{"compound": "unsupported (001) nanosheet comprising 6 cationic layers of orthorhombic Pca21-Hf0.5Zr0.5O2", "system": "polar axis c, Hf and Zr in alternate planes, with 2 × (O replaced by NH) on each face per 26 Å² cell, faces named by its polarization as cut", "method": "one-shot HSE06 on r²SCAN+rVV10 orbitals and geometries", "remark": "not checked against measurements; the film left that phase as it relaxed, and what it became depends on the search; sensitive to the arrangement of H; the k-mesh can miss a band edge", "χ (P⁺ surface) [eV]": 1.09, "Eea (negatively polarised face) [eV]": 1.09}